Calculated properties

- α-Ga₂O₃ (R-3c) with Nb/(Nb+Ga) = 3.12% (1.3×10²¹ cm⁻³), without spin-orbit coupling, periodic arrangement of neutral dopant atoms, undoped bulk r2SCAN cell dimensions: r2SCAN meta-GGA (remark: not checked against measurements; dopant states pin the Fermi level, so the carrier count is an estimate) centroid of the lowest majority-spin Nb d-derived conduction-band level above the VBM 4.00 eV, E_min(Nb d, majority spin, CB) − E_VBM 3.99 eV, top of the lowest Nb d level for majority spin inside the conduction band, VBM-referenced 4.01 eV, degree of filling of the lowest majority-spin niobium d impurity level in the conduction band 96 %, Nb contribution to the lowest Nb d level in the conduction band, majority-spin channel 79 %
- amorphous multicomponent oxide with In, Ga and Zn cations in a mole ratio of 1:3:6, O atom (neighbours Zn at 1.93 Å (which has 4 O), Zn at 1.95 Å (4 O), Zn at 1.98 Å (3 O), Zn at 2.17 Å (5 O); 3.12 Å from the defect) at interstitial H (charge -1; as H on metal; nearest metals Zn at 1.6 Å, In at 2.2 Å, Zn at 2.6 Å, Ga at 2.7 Å and Ga at 3.1 Å): HSE06 on r²SCAN geometries (remark: such values missed their lab check; a learned potential made the glass; usually not the lowest form at this charge; includes a lasting rearrangement of the glass) ¹⁷O C_Q 2.10 MHz, EFG tensor asymmetry 0.67
- pristine rutile TiO₂(110), ligand transfer O* + COCl2 → O-COCl* + Cl*, which hands Cl to a top Ti atom (originally bonded to 5 O), in-plane supercell area: 1.15 nm2: r²SCAN+rVV10 (remark: not checked against measurements; sensitive to the slab's thickness) ΔE‡ relative to the adsorbed state 0.60 eV, apparent activation barrier relative to the separated reactants -0.29 eV, reverse activation energy 2.07 eV, overall activation energy, taken as the largest climb from any state to a later one 0.60 eV
- hydroxylated monoclinic HfO₂(-111) surface (2.3 terminal OH/nm², 2.3 bridging OH/nm²), F atom (bonded to Ti, and to Hf of the surface; one of 2 alike) of intact adsorbed TiF4, surface coverage 0.76 nm⁻²: PBEsol ΔSCF on r²SCAN+rVV10 geometries (remark: not checked against measurements) E_B(F 1s) − E_B(F 1s, F bonded to Ti in TiF₄ gas) -2.42 eV
- beta-Ga₂O₃, Rh_Ga defect, Ga site with 6 O ligands, mean bond length 2.00 Å, net spin moment 1 μB when the charge is +1 and 0 μB when it is 0: HSE06 hybrid DFT (remark: the host also self-traps holes; such energies were too low in their lab check) vertical transition energy for radiative hole capture, initial charge state 0 0.77 eV, vertical optical transition energy for hole ionization at q = +1 2.28 eV
- ZB InP, Mg_In–N_P pair, minimum-energy configuration at every charge state: HSE06 hybrid DFT ΔE^f (q = -1, E_F = E_v, hydrostatic, ΔV/V_0 = -1.5%) -199 meV, ΔE^f (q = -1, E_F = E_v, hydrostatic, ΔV/V_0 = +1.5%) 188 meV, formation energy relative to the unstrained crystal at -2% biaxial strain in the (001) plane, most stable orientation, defect charge -1, Fermi energy at the valence band edge -330 meV, formation energy relative to the unstrained crystal at +2% biaxial strain in the (001) plane, most stable orientation, defect charge -1, Fermi energy at the valence band edge 98 meV, formation enthalpy change of the defect in charge state -1 with uniaxial loading along [110] to -1% strain, preferred orientation, Fermi energy at the valence-band edge -114 meV, formation enthalpy change of the defect in charge state -1 with uniaxial loading along [110] to +1% strain, preferred orientation, Fermi energy at the valence-band edge 24 meV
- third intermediate in the aqueous cleavage of the Si-O bond of Si(OSi(OH)3)F2-OSi(OH)3 (a cluster model of SiO2) by water (helped by H3PO4), 3 further explicit waters, etchant at 1 mol/L, associative path; at this point: adduct: B3LYP-D4/C-PCM interatomic distance r(Si-O) for the bond to the departing group 1.934 Å
- SiCl₂* → SiCl* + Cl* on N-precovered, Si-terminated Mo₃Si(110) (14.8 N/nm²), periodic surface cell of 1.35 square nanometres: RPBE//rev-vdW-DF2 (remark: the layer has a lower arrangement that the search missed; the surface itself rearranges; may include a further rebuilding of the surface; any barrier to entering the layer is left out) apparent activation energy relative to the gas-phase reactant -0.77 eV
- conversion of adsorbed CH₃OH to adsorbed CH₂OH plus adsorbed hydrogen on Ru(10-15) covered beforehand by 2.2 TMM per nm², 1.35 nm² cell, tmm: trimethylenemethane: r²SCAN+rVV10//rev-vdW-DF2 (remark: the same calculation in rev-vdW-DF2 missed its lab check on clean surfaces' barriers; the layer has a lower arrangement that the search missed; the barrier may be far too high, as the path may not begin at the reactant's lowest pose; counts from the reactant's rearranged layer; the top may be too high, as its layer is in a higher form than the reactant's; the search may have missed a lower arrangement of the layer; any barrier to entering the layer is left out) apparent activation energy relative to the gas-phase reactant -0.28 eV
- CdI₂-type ZnCl₂ antiparallel bilayer on the sliding pathway from AbC AcB to AbC BaC, stacking written from the bottom layer up, anion sites capitalized: optB86b-vdW (remark: not checked against measurements) γ_DW (shear, Frenkel-Kontorova) 0.385 eV/nm, FK-model line energy of a tensile stacking boundary 0.687 eV/nm, tensile domain wall width (Frenkel-Kontorova model) 5.61 nm
- [PtCl(OH)₂(H₂O)]- (solvent: water), SP-4 geometry, singlet spin state: ωB97M-V/SMD//B3LYP-D4 with 12 explicit outer waters total charge on the outer waters from IAO population analysis -0.30 e
- hydroxylated α-Al2O3(0001), with 15.3 bridging OH per nm², O atom (in C6H14O3V; bonded to V; accepting an H bond from O) of the adsorbed product of the step O-H* + VO(OiPr)3 → O-VO(OiPr)2* + iPrOH, coverage 0.73 per nm²: PBEsol ΔSCF on r²SCAN+rVV10 geometries (remark: not checked against measurements; the product may have lower forms; less sure, as electrons probably drifted into a level that the hole pulls down) core-level O 1s binding-energy shift (relative to O bonded to V in gaseous VO(OiPr)3) -1.24 eV